First-principles data

| Crystal | Symmetry | Method | Remark | Result | experiment |
|---|---|---|---|---|---|
| K₂VS₂F | #164 | r²SCAN shifted to the HSE06 gap | - | n(0) 2.23; high-frequency dielectric constant 4.99; real part of the complex refractive index at 589 nm 3.06; static electronic birefringence 0.608; optical birefringence at 589 nm 2.230; lowest photon energy with direct absorption coefficient α_dir ≥ 1 μm⁻¹ 2.16 eV | - |
| C₃₀H₃₆N₂O₂ | #2 | r²SCAN+rVV10 | - | E_f -0.15 eV/atom | - |
| CsReOF₆ | #14 | HSE06 | - | calculated band gap Eg 5.16 eV | - |
| Ti₂VB₆ | #191 | r2SCAN | metallic, and in good metals electrons carry most of the heat | electronic thermal conductivity LσT at room temperature (Wiedemann–Franz) 100 W m⁻¹ K⁻¹; K/G 1.04; longitudinal elastic wave velocity (vl) 11.4 km s⁻¹; shear wave velocity 7.43 km s⁻¹; average elastic wave velocity vm 8.15 km s⁻¹; Debye temperature 1200 K; minimum phonon thermal conductivity 3.6 W m⁻¹ K⁻¹ | - |
| ordoñezite (ZnSb₂O₆) | - | r²SCAN + SOC | - | spin-splitting energy ΔE (VB) 0.00 meV; valence-band spin-splitting coefficient α 0.00 eV Å; conduction-band spin splitting 0.00 meV; coefficient α of the linear-in-k spin splitting in the conduction band 0.00 eV Å | - |
| Zr₃TaC₄ | #65 | r2SCAN | - | zz component of the Ta electric-field-gradient tensor in its principal axis system -5.09 ×10²¹ V/m²; asymmetry parameter η of the Ta EFG tensor 0.93; modulus of the tantalum nuclear quadrupole coupling e²Qq/h 390 MHz; frequency of the uppermost Ta NQR line 75.8 MHz | - |
| CrV(PO₄)₂F₂ | #2 | r²SCAN+U | - | E_f -2.48 eV/atom | - |
| Ba₄CaZn₅ | #123 | r2SCAN | - | interband ε2 at 0.5 eV 57; interband ε2 at 0.75 eV 35; interband ε2 at 1 eV 25; interband ε2 at 1.25 eV 18; interband ε2 at 1.5 eV 11; interband ε2 at 2 eV 11 | - |
| UNpMnFe | #216 | r2SCAN | - | 6d-projected electron count per U site in the occupied bands 3.1; occupied U 6d band center relative to the Fermi level -2.75 eV; 5f-projected electron count per U site in the occupied bands 3.0; occupied U 5f band center relative to the Fermi level -1.34 eV; 6d-projected electron count per Np site in the occupied bands 3.0; occupied Np 6d band center relative to the Fermi level -2.71 eV | - |
| K3Tl2CaO6 | C2/m | r2SCAN | - | first-neighbor distance r(Tl–O) 2.24 Å; first-neighbor distance r(Ca–O) 2.36 Å; first-neighbor distance r(K–O) 2.67 Å | - |
| Mg₆Rh₅Zn | #71 | r2SCAN | - | reflectance at 450 nm 56 %; reflectance at 550 nm 64 %; reflectance at 633 nm 65 %; reflectance at 650 nm 65 % | - |
| Mg₂RhAg | #123 | r2SCAN | - | unscreened Drude plasma energy 6.07 eV; minimum principal-axis bare plasma energy ħω_p,min 3.74 eV; first (lowest) plasmon energy 10.59 eV; localized surface plasmon resonance quality factor −ε1/ε2 at 633 nm 0.50; total solar absorptance of an opaque surface 33 %; T_lum (film thickness 10 nm) 34 % | - |
| Ti₄AlC₂Se | #187 | r2SCAN | - | first-neighbor distance r(Ti–C) 2.13 Å; first-neighbor distance r(Ti–Se) 2.59 Å; first-neighbor distance r(Ti–Al) 2.89 Å | - |
| Ba2MgPuO6 | Fm-3m | r2SCAN | - | energy separation to the next valence band of the same spin 1.04 eV | - |
| Zn3(PO4)2·4H2O | P-1 | r2SCAN | - | E_f -1.62 eV/atom | formation enthalpy = -4077.8 kJ/mol for Zn3(PO4)2(H2O)4, or -1.6905 eV/atom (parahopeite, 298 K) |
| Ta₅GaP₂ | #140 | r2SCAN | - | V/N 15.7 Å^3/atom | - |